formula; space group; case; method; remark; result
beta-gallium sesquioxide; C2/m, No. 12; oxygen-site chlorine (Cl_{O}), threefold (two octahedral Ga neighbors) O site, charge +1, no free-carrier scattering, averaged over directions; r2SCAN + T-matrix and Boltzmann transport; "this method missed its lab check on dopants that give free carriers; the defect's scattering is probably a little low"; "lattice contribution to the thermal conductivity at room temperature with 1 × 10¹⁷ defects per cm³ 18.7 W m-1 K-1; lattice thermal conductivity at room temperature for a defect concentration of 1 × 10¹⁸ cm⁻³ 18.7 W m-1 K-1; phononic thermal conductivity at room temperature with 1 × 10¹⁹ defects per cubic centimetre 18.5 W m-1 K-1; phononic thermal conductivity at room temperature with 1 × 10²⁰ defects per cubic centimeter 16.7 W m-1 K-1; lattice thermal conductivity at room temperature for a defect concentration of 1 × 10²¹ cm⁻³ 11.0 W m-1 K-1"
gas-phase reaction MoOCl4 + Si(OCH3)(OSiH3)3 → MoO(OSi(OSiH3)3)Cl3 + CH3Cl; -; "second reactant: a molecular model of a methoxy group; surface modeled: silica"; transition-state theory with Eckart tunneling on ωB97M-V//ωB97X-D3(BJ); not checked against measurements; "log10 of the per-collision reaction probability at 100 °C in the high-pressure limit -32.6; log10 of the per-collision reaction probability at 200 °C in the high-pressure limit -27.2; log10 of the per-collision reaction probability at 300 °C in the high-pressure limit -23.6; log10 of the per-collision reaction probability at 400 °C in the high-pressure limit -21.1"
bare NiAl(110); -; "N atom (bonded to 2 C and Hf, and to Al of the surface; one of 2 alike) of intact adsorbed Hf(NMe2)4, coverage 1.08 per nm²"; RPBE ΔSCF on r2SCAN+rVV10 geometries; its lab check passed, but had no case like this; nitrogen 1s electron binding energy below the Fermi level after calibration against a single experimental peak 398.20 eV
SiH3(NEt2) adsorbed on hydroxylated monoclinic HfO2(-111), with 2.3 terminal OH and 2.3 bridging OH per nm²; -; coverage 0.76 per nm², intact; RPBE-D3//r2SCAN+rVV10; not checked against measurements; adsorbate binding energy Eb (more negative = stronger binding) -0.98 eV
transition state of the gas-phase ligand exchange Ru(EtCp)2 + Al(CH3)3 → Ru(EtCp)(CH3) + Al(EtCp)(CH3)2; -; singlet path, step 2 of 2; ωB97X-D3(BJ); -; "r_Ru–C (bond cleaved in the reaction) 2.26 Å; Ru-C Mayer bond order (bond broken by the reaction) 0.62; r_Al–C (bond cleaved in the reaction) 3.31 Å; Al-C Mayer bond order (bond broken by the reaction) 0.04; ruthenium–carbon distance for the bond that the reaction forms 2.06 Å; Ru-C MBO (bond formed on reaction) 1.02"
clean Ge(001)-(2×1) surface; -; "reaction GeH4(g) → GeH3* + H* (dissociative adsorption; GeH3 goes to the Sn atom and H to the Ge atom) at the two atoms of one dimer (bare Ge and bare Sn), 2.56 nm² cell"; r2SCAN+rVV10; not checked against measurements; "adsorption energy before reaction (negative if bound) -0.42 eV; energy of reaction from isolated reactants to product, at the best site identified -1.40 eV"
a-InGaZnO (In:Ga:Zn = 3:1:2); -; O atom (bonded to 2 In, 1 Ga and 1 Zn at 1.88 to 2.23 Å), defect-free, quenched sample 2; LAK on r2SCAN geometries; "such values missed their lab check; a learned potential made the glass"; ¹⁷O quadrupole coupling constant (C_Q) 2.96 MHz
aqueous conversion of [SbF3(H2O)2] (roughly square pyramidal, singlet) to [SbF3] (trigonal pyramidal, singlet); -; balanced by liquid water; PBE0-D3(BJ)/SMD//B3LYP-D4 with no outer waters; not checked against measurements; standard Gibbs energy change at 25 °C -6.6 kJ mol⁻¹
gas-phase negative ion formation via e⁻ + GeFI → GeI + F⁻; -; -; CCSD(T)//ωB97X-D3(BJ); not checked against measurements; thermochemical onset at 0 K 1.92 eV
h-BN; P63/mmc; interstitial Pt; r2SCAN+rVV10; -; "Q_Bader(Pt), q = +1 0.30 e; Q_Bader(Pt), q = 0 -0.08 e; Q_Bader(Pt), q = -2 -0.80 e"
alpha-quartz silicon(IV) oxide; -; silicon-site rhenium (Re_{Si}), net spin 1 μB at charge +2 and 2 μB at charge +1; HISS; "from an extrapolated curve; such barriers missed their lab check, and real ones can be far lower"; height of the crossing point above the initial-state minimum in the configuration coordinate diagram, hole capture at q = +1 0.08 eV
perovskite compound BaTiO3; -; (001) film clamped to the lattice of SrRuO3, space group P4mm, pseudocubic axes a ≤ b; PBEsol on r2SCAN+rVV10 geometries; not checked against measurements; "average Born effective charge of O along the a axis -3.24 e; average Z*bb(O) -3.24 e; avg. O Born effective charge (BEC, cc component) -2.64 e"